First-principles data

According to PET-OMat-S+D3(BJ) (machine-learned potential), In3As2Sb in P1 has a bulk modulus K of 49 GPa.
At the Stillinger-Weber (force field) level, rhombohedral Zn₂SeTe in #160 shows a bulk modulus K of 78 GPa.
At the DFT-r2SCAN level, cubic Zr₂SiN₄ in #227 shows a bulk modulus K of 241 GPa.
At the SevenNet-l3i5 (machine-learned potential) level, rhombohedral GeSiC₂ in #160 shows a bulk modulus K of 202 GPa.
At the MACE-MPA-0 (machine-learned potential) level, CoIrNi2Si4 in Pm shows a bulk modulus K of 172 GPa.
At the PET-MAD-S 1.6 (machine-learned potential) level, ReO3-type MoO₃ in #221 (with the lattice vectors of OsO₃) shows a bulk modulus K of 256 GPa.
At the rigid-ion Morse (force field) level, monoclinic SnSiO₄ in #4 (remark: doubtful: it relaxed to a cell whose proportions differ from the given one's by over 8%) shows a bulk modulus K of 23 GPa.
In experiments on PbZr0.5Ti0.5O3 (alloy), the bulk modulus is 76 GPa (ceramic, sample possibly porous). At the DFT-PBEsol level, Pb2ZrTiO6 in P4/mmm shows a bulk modulus K of 179 GPa.
When CoSi2 (Fm-3m) is measured, the bulk modulus is 158 GPa (298 K, 660 Å film on Si(100), from fitted C11 and C12, Brillouin scattering). At the DFT (LDA) level, fluorite-type CoSi₂ shows a bulk modulus K of 198 GPa.
According to SevenNet-l3i5 (machine-learned potential), tetragonal Cs₄F₂ICl in #127 has a bulk modulus K of 12 GPa.